formula & symmetry & functional & result \\
\hline
MgInSi & P21/m & r²SCAN & reflectance at a wavelength of 450 nm 57 %; reflectance at a wavelength of 550 nm 54 %; reflectance at a wavelength of 633 nm 57 %; reflectance at a wavelength of 650 nm 58 % \\
BaSr2Al2Sb4 & C2/m & r2SCAN+rVV10 & absorption cross section per unit volume of a small sphere in water from 400 to 700 nm 9.0 μm²/μm³; absorption cross section per unit volume of a small sphere in water from 700 to 1350 nm 1.8 μm²/μm³ \\
Ag2Au5Zn & I4/mmm & r²SCAN & orbital-resolved DOS at EF for Ag 4d (eV⁻¹ per Ag atom) 0.043; orbital-resolved DOS at EF for Au 5d (eV⁻¹ per Au atom) 0.090; orbital-resolved DOS at EF for Zn 3d (eV⁻¹ per Zn atom) 0.005 \\
Pd4CuIn & C2/m & r²SCAN & average QTAIM atomic volume of Pd 16.1 Å³; average QTAIM atomic volume of Cu 12.0 Å³; average QTAIM atomic volume of In 14.3 Å³ \\
Bi14O16(SO2)(SO4)4 & C2 & r2SCAN shifted to the HSE06 gap & zero-frequency electronic refractive index 2.15; electronic contribution to the dielectric constant 4.61; index of refraction at 589 nm 2.30; long-wavelength birefringence 0.074; birefringence value (Δn) at λ = 589 nm 0.141; E_onset (direct absorption, α = 1/μm) 2.23 eV \\
AgSnSi2Te6 & C2/c & r2SCAN+rVV10 & cell volume per atom 31.3 Å³ per atom \\
CsKNaH3 & P21/m & r2SCAN + SOC & valence-band spin splitting Δv 0.00 meV; linear-in-k valence-band spin-splitting parameter 0.00 eV Å; SOC-induced conduction-band spin splitting 0.00 meV; SOC-induced spin-splitting parameter α (conduction band) 0.00 eV Å \\
Rb2CuBrCl3 & Aea2 & r2SCAN+U+rVV10 & average QTAIM atomic volume of Rb 27.8 Å³; average QTAIM atomic volume of Cu 11.0 Å³; average QTAIM atomic volume of Br 40.9 Å³; average QTAIM atomic volume of Cl 29.6 Å³ \\
FePaGe2O8 & I-4m2 & r2SCAN+U & average electron effective mass 25.00 mₑ \\
cubic Laves phase ThOs2 & - & r²SCAN & interband contribution to ε2 at 3 eV 20; interband contribution to ε2 at 5 eV 13 \\
SrZn2F6 & C2/m & HSE06 & calculated band gap 6.93 eV \\
C13H8N3O7Re & P-1 & r2SCAN+rVV10 & EFG Vzz (Re) 10.8 ×10²¹ V/m²; electric field gradient asymmetry η at the rhenium nucleus 0.30; magnitude of e²qQ/h at the Re site 506 MHz; position of the highest-frequency peak in the rhenium NQR spectrum 149 MHz \\
Rb2GaWF6 & Fm-3m & r2SCAN+U & avg. spin mag. moment per W (own + induced) 3 Bohr magnetons \\
Na3LiNp2Te6 & C2/m & r2SCAN+rVV10 & EFG Vzz (Li) 0.01 ×10²¹ V/m² \\
Ca10VO4(PO4)5F2 & Pm & r²SCAN & average QTAIM atomic volume of Ca 11.8 Å³; average QTAIM atomic volume of V 7.3 Å³; average QTAIM atomic volume of P 2.7 Å³; average QTAIM atomic volume of O 14.8 Å³; average QTAIM atomic volume of F 17.3 Å³ \\
Sr3CrN3 & P63/m & r²SCAN & interband contribution to ε2 at 0.5 eV 2.6; interband contribution to ε2 at 0.75 eV 5.9; interband contribution to ε2 at 1 eV 4.2; interband contribution to ε2 at 1.25 eV 2.8; interband contribution to ε2 at 1.5 eV 2.0; interband contribution to ε2 at 2 eV 3.5 \\